Al2Zn2Ca in I4/mmm, tetragonal, (111) top surface, current along [1-10], single crystal with fully diffuse surfaces; r2SCAN + a Boltzmann size-effect model (remark: not checked against measurements; its bulk resistivity comes from a calculation that missed its lab check); thin-film resistivity at 295 K and 5 nm thickness 18.9 μΩ-cm; thin-film resistivity at 295 K and 10 nm thickness 13.5 μΩ-cm; thin-film resistivity at 295 K and 20 nm thickness 10.5 μΩ-cm
fcc Ir(111)/Si/fcc Ir(111) junction with 3.5 Si atoms per nm², listed from the bottom up, close-packed rows parallel, the two leads aligned; r²SCAN (remark: an idealized interface); ⟨q_Bader⟩ of interlayer Si 1.20 e; shortest Si-Ir contact 2.54 Å